Calculated properties

ZnInGaO4 in R3m, Be on Ga's site, ordered model, charge -1, no free-carrier scattering, 1e20 defects/cm³, averaged over directions | HSE06 (partly with r2SCAN force constants) + T-matrix and Boltzmann transport (remark: the same calculation in r2SCAN missed its lab check on dopants that give free carriers; the real, disordered material conducts heat much less well) | phonon thermal conductivity at 300 K with the defect's mass mismatch but unchanged force constants: 24.6 W/(m K)
beta-gallium oxide in No. 12, Cr-for-Ga substitution (CrGa), oct. Ga site, uncharged, 3 unpaired e⁻, defect conc. 1E20/cm³, direction-averaged | HSE06 (partly with r2SCAN force constants) + T-matrix and Boltzmann transport (remark: the same calculation in r2SCAN missed its lab check; leaves out scattering by the defect's spin or reorientation) | phonon thermal conductivity at 300 K with the defect's mass mismatch but unchanged force constants: 16.2 W/(m K) | κL (300 K, defect IFC perturbation only): 16.0 W/(m K)
3C-SiC in F-43m, La on Si's site, neutral, 1 unpaired electron, 1e20 defects/cm³ | PBEsol (partly with r2SCAN force constants) + T-matrix and Boltzmann transport (remark: the same calculation in r2SCAN missed its lab check; leaves out scattering by the defect's spin or reorientation; may not be converged in the phonon mesh; from a small supercell, whose images affect the defect strongly; sensitive to a small gap between the defect's levels) | LTC at 300 K with a 20 nm boundary MFP: 28.9 W/(m K) | LTC at 300 K with a 100 nm boundary MFP: 61.6 W/(m K) | LTC at 300 K with a 1000 nm boundary MFP: 90.8 W/(m K)
cubic diamond (carbon), substitutional Bi atom (BiC), defect charge +1, carrier-phonon scattering not included | PBEsol (partly with r2SCAN force constants) + T-matrix and Boltzmann transport (remark: the same calculation in r2SCAN missed its lab check on dopants that give free carriers; from a small supercell, whose images affect the defect strongly) | phononic thermal conductivity at 300 K with 1 × 10¹⁷ defects per cubic centimeter: 2280 W/(m K) | κ_lat(300 K) at a defect concentration of 1×10¹⁸ cm⁻³: 2090 W/(m K) | 300 K lattice thermal conductivity at a defect density of 1E19 cm-3: 1380 W/(m K) | kph (300 K, defect conc. 1e20 cm⁻³): 412 W/(m K)
alpha-Al2O3 in R-3c, Na on Al's site, charge -2, no free-carrier scattering, 1e20 defects/cm³, averaged over directions | HSE06 (partly with r2SCAN force constants) + T-matrix and Boltzmann transport (remark: the same calculation in r2SCAN missed its lab check on dopants that give free carriers) | phonon thermal conductivity at 300 K with the defect's mass mismatch but unchanged force constants: 37.2 W/(m K)
beta-silicon nitride in No. 176, Fe-for-Si substitution (FeSi), defect conc. 1E20/cm3, q = -2, 4 unpaired e⁻, directional avg., excl. free-carrier scattering | PBEsol (partly with r2SCAN force constants) + T-matrix and Boltzmann transport (remark: the same calculation in r2SCAN missed its lab check on dopants that give free carriers; the defect's scattering is probably a little low; leaves out scattering by the defect's spin or reorientation; may not be converged in the phonon mesh; this method makes the pure crystal's conductivity far too high; sensitive to a small gap between the defect's levels) | κL (300 K, defect IFC perturbation only): 68.5 W/(m K)
indium phosphide (InP), Li in an interstitial position (Li_i), defect charge +1, carrier-phonon scattering not included | PBEsol (partly with r2SCAN force constants) + T-matrix and Boltzmann transport (remark: the same calculation in r2SCAN missed its lab check on dopants that give free carriers; the defect's scattering is probably a little low) | phononic thermal conductivity at 300 K with 1 × 10¹⁷ defects per cubic centimeter: 51.1 W/(m K) | κ_lat(300 K) at a defect concentration of 1×10¹⁸ cm⁻³: 50.8 W/(m K) | 300 K lattice thermal conductivity at a defect density of 1E19 cm-3: 48.0 W/(m K) | kph (300 K, defect conc. 1e20 cm⁻³): 34.6 W/(m K) | lattice thermal conductivity at 300 K for a defect concentration of 1 × 10²¹ cm⁻³: 17.5 W/(m K)
aluminum nitride (AlN), As-for-Al substitution (AsAl), defect charge -2, As in a relaxed off-site position, scattering by free carriers excluded, 1e20 defects per cm³, mean over crystal directions | r2SCAN + T-matrix and Boltzmann transport (remark: this method missed its lab check on dopants that give free carriers) | phonon thermal conductivity at 300 K with the defect's mass mismatch but unchanged force constants: 184 W/(m K)